trigonal silver scandium sulfide (AgScS<sub>2</sub>) (space group P3m1), keeping the AgAlS<sub>2</sub> lattice
functional: DFT (LDA)
calculated band gap: 0.6 eV

CsK2InCl4 (space group P2/m)
functional: DD-RSH-CAM
calculated band gap: 5.9 eV